DFT results

DFT (r2SCAN) predicts that Co6Zn3SiGe2 (space group Cmmm) has a D(E) averaged from about 0.4 eV below to about 0.4 eV above EF of 0.555 states/eV per atom, a maximum zone-centre vibrational frequency of the computational cell of 354.0 cm^-1 and a mixing enthalpy with respect to P4/mmm Co2ZnSi and P4/mmm Co2ZnGe of 9.651 meV/atom.